Simulation summary

Task: estimate the ωB97M-V/C-PCM//B3LYP-D4 result for the Si(NHSiH₃)(NH₂)₂-NHSiH₃ + 2 HF reaction in water (Si–N cleavage, silicon nitride cluster model) (explicit solvation by 3 extra waters, 1 molar etchant in preassociated form, associative channel) (remark: this method missed its lab check; probably overstates the barrier, as another protonated group would leave first; ωB97M-V's Si-N barriers are far below those from measured etch rates).
Answer: ΔG‡ at 25 °C (maximum rise in G from the reactants or any prior minimum) 43.3 kJ/mol and log10 of the pseudo-first-order Eyring rate constant per bond in s⁻¹ at 25 °C and 1 mol/L preassociated etchant 5.2

Q: What does PBE0-D3(BJ)/SMD//B3LYP-D4 give for Si-H bond oxidation by aqueous peracetic acid (Si cluster model SiH₂(SiH₃)-H) (one-step oxidation, [etchant] = 1 M, 3 extra explicit H2O) (remark: this method missed its lab check)?
A: The ΔG‡ at 25 °C (maximum rise in G from the reactants or any prior minimum) is 123.3 kJ/mol and the log10 of the per-bond transition state theory rate in s⁻¹ at 25 °C in 1 M etchant is -8.8.

Q: What does ωB97M-V/SMD//B3LYP-D4 give for neutral Si–Ge bond hydrolysis in Si(GeH₃)(OH)₂–GeH₃ (SiGe cluster model) in water (pure water, 4 explicit water molecules added, via the associative pathway) (remark: this method missed its lab check; ωB97M-V's barriers for Ge and SiGe are far above those from measured etch rates)?
A: The ΔG‡ at 25 °C (maximum rise in G from the reactants or any prior minimum) is 69.4 kJ/mol and the common logarithm of the transition-state theory (TST) rate per bond per second in pure water at 25 °C is 0.6.

Q: What does DLPNO-CCSD(T)/CBS//B3LYP-D4 plus ωB97M-V/SMD solvation give for hydrolysis of the B-O bond in B(OH)₂-OSi(OH)₃ (a borosilicate glass cluster model) by water in aqueous solution (pure water, 2 explicit water molecules added, via the associative pathway) (remark: this method missed its lab check)?
A: The ΔG‡ at 25 °C (maximum rise in G from the reactants or any prior minimum) is 83.5 kJ/mol and the common logarithm of the transition-state theory (TST) rate per bond per second in pure water at 25 °C is -1.8.

Q: What does r2SCAN-D4/SMD//B3LYP-D4 give for the reaction of H₃O⁺(aq) with the ZrO₂ model cluster Zr(OH)₃-OZr(OH)₃ that hydrolyzes the Zr–O bond (1 additional explicit water molecule(s), etchant 1 mol/L, hydrolysis pathway) (remark: this method missed its lab check; a structure keeps a stray imaginary mode; the metal has fewer neighbors than in many solids, so may react far more easily than its film; the metal may hold too few waters; with so few waters the barrier may be far off; ωB97M-V's barriers on metals are below measured ones; forms with a further bridge, which can be much lower, were left out)?
A: The ΔG‡ at 25 °C (maximum rise in G from the reactants or any prior minimum) is 51.1 kJ/mol and the log10 of the per-bond transition state theory rate in s⁻¹ at 25 °C in 1 M etchant is 3.8.

Q: What does LC-ωPBE-D3(BJ)/SMD//B3LYP-D4 give for the splitting of the Si–Si bond of the SiGe model cluster Si(OH)₃-Si(GeH₃)₃ in water with OH⁻ as the etching species (3 extra explicit H2O, [etchant] = 1 M, associative pathway) (remark: this method missed its lab check)?
A: The ΔG‡ at 25 °C (maximum rise in G from the reactants or any prior minimum) is 56.0 kJ/mol and the log10 of the per-bond transition state theory rate in s⁻¹ at 25 °C in 1 M etchant is 3.0.

Q: What does ωB97M-V/C-PCM//B3LYP-D4 give for the aqueous oxidation of the Si-As bond of SiH2(OH)-AsH2 (a cluster model of arsenic-doped silicon) by H2O2 with HF (3 extra explicit H2O, preassociated etchant at 1 mol/L, multistep oxidation) (remark: this method missed its lab check)?
A: The ΔG‡ at 25 °C (maximum rise in G from the reactants or any prior minimum) is 84.1 kJ/mol and the log10 of the pseudo-first-order Eyring rate constant per bond in s⁻¹ at 25 °C and 1 mol/L preassociated etchant is -1.9.

Task: estimate the PBE0-D3(BJ)/SMD//B3LYP-D4 result for the aqueous cleavage of the Si-N bond of Si(OPO(OH)2)(OH)2-NHSiH3 (a cluster model of nitride in phosphoric acid) by HF with H3PO4 (explicit solvation by 3 extra waters, 1 molar etchant in preassociated form, associative channel) (remark: this method missed its lab check; ωB97M-V's Si-N barriers are far below those from measured etch rates).
Answer: overall free-energy barrier ΔG‡ (25 °C, largest climb from the reactants or any earlier minimum, even an off-pathway one) 57.3 kJ/mol and log10 of the pseudo-first-order Eyring rate constant per bond in s⁻¹ at 25 °C and 1 mol/L preassociated etchant 2.8

Task: estimate the LC-ωPBE-D3(BJ)/SMD//B3LYP-D4 result for the reaction in which two HF molecules split the Si–O bond of Si(CH₃)₂(OH)–OSi(OH)₃ (a cluster model of a low-dielectric-constant organosilicate) in water (explicit solvation by 3 extra waters, 1 molar etchant in preassociated form, associative channel, distinct from the lowest channel identified) (remark: this method missed its lab check).
Answer: ΔG‡ at 25 °C (maximum rise in G from the reactants or any prior minimum) 74.3 kJ/mol

Q: What does LC-ωPBE-D3(BJ)/SMD//B3LYP-D4 give for the aqueous cleavage of the Si-Si bond of SiF-Si at a corner of a ten-atom cage cut from silicon and capped with H, as on a (111) face (a cluster model of silicon) by water (helped by H3PO4) (3 extra explicit H2O, [etchant] = 1 M, associative pathway) (remark: this method missed its lab check)?
A: The ΔG‡ at 25 °C (maximum rise in G from the reactants or any prior minimum) is 119.5 kJ/mol and the log10 of the per-bond transition state theory rate in s⁻¹ at 25 °C in 1 M etchant is -8.1.

Q: What does r2SCAN-D4/SMD//B3LYP-D4 give for the aqueous cleavage of the Ga-N bond of Ga(OH)F(H2O)-NHGa(OH)2(H2O) (a cluster model of GaN) by HCl (3 further explicit waters, etchant at 1 mol/L, its parts already together, a path on which the metal first binds the new group) (remark: this method missed its lab check; the metal has fewer neighbors than in many solids, so may react far more easily than its film; the metal may hold too few waters; ωB97M-V's barriers on metals are below measured ones; forms with a further bridge, which can be much lower, were left out)?
A: The ΔG‡ at 25 °C (maximum rise in G from the reactants or any prior minimum) is 55.1 kJ/mol and the log10 of the pseudo-first-order Eyring rate constant per bond in s⁻¹ at 25 °C and 1 mol/L preassociated etchant is 3.1.

Task: estimate the LC-ωPBE-D3(BJ)/SMD//B3LYP-D4 result for the cleavage of the Hf–O bond by H₃PO₄ in water for the Hf(OH)₂F-OHf(OH)₃ cluster model of HfO₂ (explicit solvation by 3 extra H2O, etchant conc. 1 M, alternate mechanism to the lowest found, via initial addition of the new ligand to the metal) (remark: this method missed its lab check; the metal has fewer neighbors than in many solids, so may react far more easily than its film; the metal may hold too few waters; ωB97M-V's barriers on metals are below measured ones; forms with a further bridge, which can be much lower, were left out).
Answer: ΔG‡ at 25 °C (maximum rise in G from the reactants or any prior minimum) 51.9 kJ/mol

Task: estimate the ωB97M-V/C-PCM//B3LYP-D4 result for W-O bond breaking by OH⁻(aq) in WO₃ modeled as a WO₂(OH)-OWO₂OH cluster (microsolvated by 3 additional H2O, c(etchant) = 1 mol/L, bond hydrolysis) (remark: this method missed its lab check; the vibrations don't confirm a saddle; the metal has fewer neighbors than in many solids, so may react far more easily than its film; the metal may hold too few waters; ωB97M-V's barriers on metals are below measured ones; forms with a further bridge, which can be much lower, were left out).
Answer: ΔG‡ at 25 °C (maximum rise in G from the reactants or any prior minimum) 31.9 kJ/mol and log10 of the per-bond transition state theory rate in s⁻¹ at 25 °C in 1 M etchant 7.2

Task: estimate the LC-ωPBE-D3(BJ)/SMD//B3LYP-D4 result for the B-O bond-breaking reaction in wet etching of borosilicate glass (modeled as a B(OH)F-OSi(OH)₃ cluster) by aqueous H₂PO₄⁻ (explicit solvation by 3 further H2O, 1 mol dm⁻³ etchant, associative mechanism as an alternative to the lowest route found) (remark: this method missed its lab check; rough, as a constrained structure stands in for a saddle).
Answer: ΔG‡ at 25 °C (maximum rise in G from the reactants or any prior minimum) 48.4 kJ/mol

Task: estimate the ωB97M-V/C-PCM//B3LYP-D4 result for HF cleavage of the Si-O bond of Si(CH₂CH₂CF₃)(CH₃)₂-OSiH₃, a cluster model of a silylated oxide or low-k film, in water (3 extra explicit H2O, [etchant] = 1 M, associative pathway) (remark: this method missed its lab check).
Answer: ΔG‡ at 25 °C (maximum rise in G from the reactants or any prior minimum) 121.3 kJ/mol and log10 of the per-bond transition state theory rate in s⁻¹ at 25 °C in 1 M etchant -8.5

Task: estimate the r2SCAN-D4/SMD//B3LYP-D4 result for the aqueous cleavage of the Mo-O bond of MoO2(OH)-OMoO2OH (a cluster model of MoO3) by water (4 further explicit waters, in pure water, hydrolysis) (remark: this method missed its lab check; the metal has fewer neighbors than in many solids, so may react far more easily than its film; the metal may hold too few waters; ωB97M-V's barriers on metals are below measured ones; forms with a further bridge, which can be much lower, were left out).
Answer: ΔG‡ at 25 °C (maximum rise in G from the reactants or any prior minimum) 16.8 kJ/mol and common logarithm of the transition-state theory (TST) rate per bond per second in pure water at 25 °C 9.9

Q: What does r2SCAN-D4/SMD//B3LYP-D4 give for the reaction of H₃O⁺(aq) with the SiO₂ model cluster Si(OSiH₃)F₂-OSiH₃ that hydrolyzes the Si–O bond (explicit solvation by 2 further H2O, 1 mol dm⁻³ etchant, associative mechanism as an alternative to the lowest route found) (remark: this method missed its lab check; probably too high, as the hydronium must stay beside the bond)?
A: The ΔG‡ at 25 °C (maximum rise in G from the reactants or any prior minimum) is 79.4 kJ/mol.

Q: What does DLPNO-CCSD(T)/CBS//B3LYP-D4 plus ωB97M-V/SMD solvation give for neutral Si–O bond hydrolysis in SiF₃–OSiH₃ (SiO₂ cluster model) in water (microsolvated with 1 extra H2O, in neat H2O, associative (via adduct)) (remark: this method missed its lab check)?
A: The ΔG‡ at 25 °C (maximum rise in G from the reactants or any prior minimum) is 66.1 kJ/mol and the common logarithm of the transition-state theory (TST) rate per bond per second in pure water at 25 °C is 1.2.

Task: estimate the LC-ωPBE-D3(BJ)/SMD//B3LYP-D4 result for the aqueous cleavage of the Si-H bond of SiH2(CH3)-H (a cluster model of hydrogen-rich SiC or SiCO) by F⁻ (3 further explicit waters, etchant at 1 mol/L, an alternative to the lowest path found, associative path) (remark: this method missed its lab check; rough, as a constrained structure stands in for a saddle).
Answer: ΔG‡ at 25 °C (maximum rise in G from the reactants or any prior minimum) 121.5 kJ/mol

Q: What does ωB97M-V/SMD//B3LYP-D4 give for the reaction of the F⁻ ion with Si(SiH₃)₃-H (a cluster model of Si) in water that breaks the Si-H bond (4 extra explicit H2O, [etchant] = 1 M, associative pathway) (remark: this method missed its lab check)?
A: The ΔG‡ at 25 °C (maximum rise in G from the reactants or any prior minimum) is 121.4 kJ/mol, the log10 of the per-bond transition state theory rate in s⁻¹ at 25 °C in 1 M etchant is -8.5 and the per-bond log_10(k_TST/L mol⁻¹ s⁻¹) at 25 °C in the dilute limit is -8.5.

Task: estimate the r2SCAN-D4/SMD//B3LYP-D4 result for the oxidation of the Ge–Ge bond in the germanium cluster model Ge(GeH₃)₂(OH)–GeH₃ by ClO⁻ in aqueous solution (+3 explicit H₂O, c(etchant) = 1 mol/L, stepwise oxidation, alternative to the most favorable path found) (remark: this method missed its lab check; rough, as a constrained structure stands in for a saddle; only the oxidant's O transfer was searched, and its Cl transfer may be much faster; ωB97M-V's barriers for Ge and SiGe are far above those from measured etch rates).
Answer: ΔG‡ at 25 °C (maximum rise in G from the reactants or any prior minimum) 56.6 kJ/mol

Q: What does r2SCAN-D4/SMD//B3LYP-D4 give for the aqueous cleavage of the Si-C bond of SiF3-C2H5 (a cluster model of a low-k film, as made or after a plasma) by F⁻ (3 further explicit waters, etchant at 1 mol/L, associative path) (remark: this method missed its lab check)?
A: The overall free-energy barrier ΔG‡ (25 °C, largest climb from the reactants or any earlier minimum, even an off-pathway one) is 110.8 kJ/mol and the log10 of the per-bond transition state theory rate in s⁻¹ at 25 °C in 1 M etchant is -6.6.

Task: estimate the PBE0-D3(BJ)/SMD//B3LYP-D4 result for the aqueous cleavage of the Si-N bond of Si(NH₂)₂(OH)-NH₂ (a cluster model of silicon nitride) by the HO₂⁻ anion with its O-O bond intact (3 extra explicit H2O, [etchant] = 1 M, associative pathway) (remark: this method missed its lab check; ωB97M-V's Si-N barriers are far below those from measured etch rates).
Answer: ΔG‡ at 25 °C (maximum rise in G from the reactants or any prior minimum) 42.6 kJ/mol and log10 of the per-bond transition state theory rate in s⁻¹ at 25 °C in 1 M etchant 5.3

Task: estimate the ωB97M-V/C-PCM//B3LYP-D4 result for aqueous-phase rupture of the Ti–N linkage in TiF₃-NH₂, a molecular model of surface-oxidised titanium nitride, by water alone (hydrolysis pathway, in pure water, 3 extra water molecules treated explicitly) (remark: this method missed its lab check; the metal has fewer neighbors than in many solids, so may react far more easily than its film; the metal may hold too few waters; ωB97M-V's barriers on metals are below measured ones).
Answer: ΔG‡ at 25 °C (maximum rise in G from the reactants or any prior minimum) 48.8 kJ/mol and common logarithm of the transition-state theory (TST) rate per bond per second in pure water at 25 °C 4.2

Task: estimate the PBE0-D3(BJ)/SMD//B3LYP-D4 result for the aqueous-phase reaction of NH₂O⁻ with the hydrogen-terminated Si10 cage that cleaves the SiF-Si bond at a corner representing the (111) surface (explicit solvation by 3 further H2O, 1 mol dm⁻³ etchant, associative mechanism as an alternative to the lowest route found) (remark: this method missed its lab check; rough, as a constrained structure stands in for a saddle).
Answer: ΔG‡ at 25 °C (maximum rise in G from the reactants or any prior minimum) 54.6 kJ/mol

Task: estimate the LC-ωPBE-D3(BJ)/SMD//B3LYP-D4 result for Si-O bond breaking by H₃PO₄(aq) plus H₃O⁺(aq) in SiO₂ modeled as a Si(OH)₂F-OSiH₃ cluster (explicit solvation by 3 extra waters, 1 molar etchant in preassociated form, associative channel, distinct from the lowest channel identified) (remark: this method missed its lab check).
Answer: ΔG‡ at 25 °C (maximum rise in G from the reactants or any prior minimum) 72.6 kJ/mol

Task: estimate the r2SCAN-D4/SMD//B3LYP-D4 result for Si–Ge bond oxidation in Si(GeH₃)(OH)₂-GeH₃ (SiGe model cluster) by aqueous HO₂⁻ (explicit solvation by 6 extra waters, 1 molar etchant, oxidation in more than one elementary step) (remark: this method missed its lab check; ωB97M-V's barriers for Ge and SiGe are far above those from measured etch rates).
Answer: ΔG‡ at 25 °C (maximum rise in G from the reactants or any prior minimum) 41.8 kJ/mol and log10 of the per-bond transition state theory rate in s⁻¹ at 25 °C in 1 M etchant 5.5

Q: What does LC-ωPBE-D3(BJ)/SMD//B3LYP-D4 give for Si-Si bond cleavage in SiF₃-Si(OH)₃ (a cluster model of silicon) by F⁻ in aqueous solution (3 extra explicit H2O, [etchant] = 1 M, associative pathway) (remark: this method missed its lab check)?
A: The ΔG‡ at 25 °C (maximum rise in G from the reactants or any prior minimum) is 115.7 kJ/mol and the log10 of the per-bond transition state theory rate in s⁻¹ at 25 °C in 1 M etchant is -7.5.

Q: What does ωB97M-V/SMD//B3LYP-D4 give for aqueous scission of the Si-Si bond in SiF-Si by OH⁻ together with N(CH₃)₄⁺ at the corner of a 10-atom silicon cage terminated with H, a cluster model of Si (111) (explicit solvation by 3 extra waters, 1 molar etchant in preassociated form, associative channel) (remark: this method missed its lab check)?
A: The ΔG‡ at 25 °C (maximum rise in G from the reactants or any prior minimum) is 42.2 kJ/mol and the log10 of the pseudo-first-order Eyring rate constant per bond in s⁻¹ at 25 °C and 1 mol/L preassociated etchant is 5.4.

Task: estimate the ωB97M-V/SMD//B3LYP-D4 result for Ge-Si bond breaking by OH⁻(aq) in SiGe modeled as a GeH₂(SiH₃)-SiH₃ cluster (microsolvated by 6 additional H2O, c(etchant) = 1 mol/L, direct path without an adduct) (remark: this method missed its lab check; ωB97M-V's barriers for Ge and SiGe are far above those from measured etch rates).
Answer: ΔG‡ at 25 °C (maximum rise in G from the reactants or any prior minimum) 121.0 kJ/mol, log10 of the per-bond transition state theory rate in s⁻¹ at 25 °C in 1 M etchant -8.4 and per-bond log_10(k_TST/L mol⁻¹ s⁻¹) at 25 °C in the dilute limit -8.4

Q: What does LC-ωPBE-D3(BJ)/SMD//B3LYP-D4 give for the aqueous cleavage of the Zr-O bond of Zr(OH)3-OZr(OH)3 (a cluster model of ZrO2) by HF2⁻ with NH4⁺ (3 further explicit waters, etchant at 1 mol/L, its parts already together, an alternative to the lowest path found, a path on which the metal first binds the new group) (remark: this method missed its lab check; the metal has fewer neighbors than in many solids, so may react far more easily than its film; the metal may hold too few waters; ωB97M-V's barriers on metals are below measured ones; forms with a further bridge, which can be much lower, were left out)?
A: The ΔG‡ at 25 °C (maximum rise in G from the reactants or any prior minimum) is 47.5 kJ/mol.

Task: estimate the ωB97M-V/C-PCM//B3LYP-D4 result for Ge-O bond breaking by HF₂⁻(aq) in SiGe modeled as a GeH(SiH₃)₂-OH cluster (3 extra explicit H2O, [etchant] = 1 M, associative pathway) (remark: this method missed its lab check).
Answer: ΔG‡ at 25 °C (maximum rise in G from the reactants or any prior minimum) 52.2 kJ/mol and log10 of the per-bond transition state theory rate in s⁻¹ at 25 °C in 1 M etchant 3.6